With RPA@r²SCAN, we obtain for S₆SeTeW₄ [Cm, No. 8] an E_mix (ref. W₂S₃Se and W₂S₃Te, both Pm) of 1.946 meV/atom.